{"compound": "ZrTiFe2", "space_group": "P4/mmm", "system": "V substituting for Ti, 1 in 8", "method": "DFT (PBEsol)", "ΔE_sub [eV]": 0.78}
{"compound": "Cs2UO4", "space_group": "Cmmm", "system": "neutral U vacancy, 28-atom cell", "method": "DFT (PBEsol)", "remark": "doubtful: a label or description may not fit the structure that was computed", "average outward movement of the atoms coordinating the defect site [Å]": 0.781}
{"compound": "WPt2", "space_group": "Immm", "system": "Zn substituting for Pt, 1 in 18", "method": "DFT (r2SCAN)", "near-Fermi-level density of states (DOS, window half-width ≈ 0.4 eV) [states/eV per atom]": 0.487}
{"compound": "rhombohedral CaHgI2", "space_group": "R-3m", "method": "hybrid DFT (HSE06)", "volume [Å³/atom]": 48.4}
{"compound": "orthorhombic TiRh2", "space_group": "Cmmm", "method": "HISS+SOC", "near-Fermi-level density of states (DOS, window half-width ≈ 0.2 eV) [states/eV per atom]": 0.429}
{"compound": "orthorhombic ScCuHfSe4", "space_group": "Imma", "system": "point defect Co_{Cu}, 1 in 4", "method": "hybrid DFT (HSE06)", "remark": "doubtful: it includes the strain energy of another functional's geometry", "ΔE_sub [eV]": 0.06}
{"compound": "β-Sr2SiO4", "space_group": "P21/c", "system": "Ag substituting for Sr (8-fold site), 1 in 8", "method": "BLYP", "remark": "doubtful: it includes the strain energy of another functional's geometry", "ΔE_sub [eV]": 7.28}
{"compound": "hexagonal Zr5Pb3Sb", "space_group": "P6_3/mcm", "system": "point defect Mg_{Pb}, 1 in 12", "method": "DFT (r2SCAN)", "near-Fermi-level density of states (DOS, window half-width ≈ 0.4 eV) [states/eV per atom]": 0.555}
{"compound": "orthorhombic Ti2V2GaS8", "space_group": "Imm2", "system": "(110) surface, 14.5 Å film", "method": "DFT (r2SCAN)", "total magnetic moment per atom [μB per atom]": 0.38}
{"compound": "ZnBi2O4", "space_group": "C2/m", "system": "(010) surface, 8.5 Å film", "method": "hybrid DFT (HSE06)", "theoretical E_gap [eV]": 3.17}
{"compound": "tetragonal Ag2SbAlTe4", "space_group": "I-4", "method": "DFT (r2SCAN)", "unit-cell edge length a [Å]": 6.504, "c-axis lattice parameter [Å]": 12.87}
{"compound": "MgLa2P2", "system": "(100)-oriented slab, about 12 Å thick (on the ordered crystal's own axes), with Sc for the outermost La", "method": "PBEsol+SOC", "electron work function [eV]": 3.42}
{"compound": "Y6In2C", "space_group": "Fm-3m", "system": "(111) surface, 5.6 Å film", "method": "hybrid DFT (HSE06)", "remark": "doubtful: it includes the strain energy of another functional's geometry", "surface energy per unit area [J/m²]": 1.05}
{"compound": "Heusler TiCo2Al", "space_group": "Fm-3m", "system": "point defect Mo_{Ti}, 1 in 8", "method": "DFT (PBEsol)", "ΔE_sub [eV]": 1.70}
{"compound": "tetragonal Co2ZrSi2", "space_group": "I4/mmm", "system": "point defect W_{Zr}, 1 in 5", "method": "optB88-vdW", "near-Fermi-level density of states (DOS, window half-width ≈ 0.4 eV) [states/eV per atom]": 0.585}
{"compound": "rhombohedral ZrBrCl", "space_group": "R3m", "system": "two-dimensional structure, 1 layer", "method": "DFT-LDA", "direction-averaged hole mass m_h (harmonic mean) [m0]": 0.437}
{"compound": "monoclinic In3BiTe", "space_group": "P2_1/m", "method": "DFT (PBEsol)", "G_VRH [GPa]": 11.31, "Young's modulus E in the Hill approximation [GPa]": 29.13, "ν_H": 0.288, "v_L (polycrystal) [km s⁻¹]": 2.241, "S-wave velocity of the polycrystalline material [km s⁻¹]": 1.222, "θ_D^el [K]": 130.8}
{"compound": "hexagonal Ti7Ni3", "space_group": "P6_3mc", "system": "(10-10) surface, 13.5 Å film", "method": "hybrid DFT (HSE06)", "theoretical E_gap [eV]": 0.00}
{"compound": "tetragonal TiTa2NbC4", "space_group": "I-4m2", "system": "(100) surface, 11.0 Å film", "method": "DFT (PBEsol)", "near-Fermi-level density of states (DOS, window half-width ≈ 0.2 eV) [states/eV per atom]": 0.420}
{"compound": "tetragonal V5S4", "space_group": "I4/m", "system": "point defect Ru_{V} (7-fold site), 20% Ru", "method": "hybrid DFT (HSE06)", "near-Fermi-level density of states (DOS, window half-width ≈ 0.4 eV) [states/eV per atom]": 0.374}
{"compound": "cubic PdSbF6", "space_group": "Fm-3m", "system": "(001) surface, 4.2 Å film", "method": "DFT (r2SCAN)", "theoretical E_gap [eV]": 0.00}
{"compound": "Fe3Pt2Pd", "space_group": "P4/mmm", "system": "(101) surface, 10.4 Å film", "method": "hybrid DFT (HSE06)", "theoretical E_gap [eV]": 0.00}
{"compound": "cubic ScFe4Ga", "space_group": "F-43m", "system": "point defect Co_{Fe}, 1 in 16", "method": "DFT (PBEsol)", "ΔE_sub [eV]": -0.16}
{"compound": "trigonal PdNi2InSb", "space_group": "P3m1", "system": "(11-20) surface, 4.2 Å film", "method": "r2SCAN+rVV10", "electron work function [eV]": 4.53}
{"compound": "cubic Ba2CoTaO6", "space_group": "Fm-3m", "system": "point defect Sn_{Ta}, 1 in 4", "method": "DFT (PBEsol)", "unit-cell edge length a [Å]": 7.909, "average distance from the dopant site to its 6 nearest neighbors [Å]": 2.052, "relative variation of the volume per atom [%]": 0.605}
{"compound": "tetragonal Cs4PtO4", "space_group": "I4/m", "system": "(100) surface, 8.5 Å film", "method": "hybrid DFT (HSE06)", "remark": "doubtful: this k-mesh is coarse for a metal", "electron affinity χ [eV]": 1.54}
{"compound": "monoclinic NbSn2Te3SSe2", "space_group": "Cm", "method": "r2SCAN+D3(BJ)", "near-Fermi-level density of states (DOS, window half-width ≈ 0.4 eV) [states/eV per atom]": 0.318, "energy relative to the composition-weighted average of NbSn2S4Se2 and NbSn2Te4Se2 in their C2/m forms [meV atom⁻¹]": -13.74}
{"compound": "CdZn4S3Se2", "space_group": "I-4m2", "method": "DFT (r2SCAN)", "unit-cell edge length a [Å]": 3.939, "c-axis lattice parameter [Å]": 28.15, "ρ_calc [g/cm³]": 4.777, "average nearest-neighbor distance [Å]": 2.398, "minimum nearest-neighbour distance [Å]": 2.353}
{"compound": "tetragonal MgTl2SiSe4", "space_group": "I-42m", "system": "(100) surface, 11.9 Å film", "method": "DFT (r2SCAN)", "E_vac − E_VBM [eV]": 5.99}
{"compound": "LiSn3BiTe5", "space_group": "R3m", "method": "DFT (PBEsol)", "remark": "without LO-TO splitting", "highest optical phonon frequency at Γ [1/cm]": 214}
{"compound": "trigonal TaSeTe", "space_group": "P3m1", "method": "rVV10", "near-Fermi-level density of states (DOS, window half-width ≈ 0.2 eV) [states/eV per atom]": 0.662, "Fermi velocity averaged over the Fermi surface [10⁵ m/s]": 4.444}
{"compound": "monoclinic CsNaCuP", "space_group": "P2_1/m", "system": "point defect Si_{P}, 1 in 8", "method": "MACE-MPA-0 (machine-learned potential)", "ΔE_sub [eV]": 1.73}